a-InGaZnO4 (low density, 4.75 g/cc), O atom (bonded to 1 In, 1 Ga and 2 Zn; 3.60 Å from the defect) at interstitial H (charge +1; as a hydroxyl; nearest metals In at 2.5 Å, In at 2.6 Å, In at 2.7 Å, Zn at 2.9 Å and Ga at 3.2 Å) by r2SCAN (remark: such values missed their lab check; a learned potential made the glass) => ¹⁷O QCC (C_Q) 3.23 MHz, asymmetry ηQ of the quadrupole coupling tensor 0.88